DFT results

carbon substituting for silicon at the (211) twin boundary in C11b WSi₂, substitutional at a Si site 0.9 Å from the GB plane, one solute per 0.85 nm² | r2SCAN meta-GGA (remark: not checked against measurements; the solute relaxes over 1 Å off that site) | E_seg relative to a substitutional site in bulk WSi₂ (negative if bound): -1.49 eV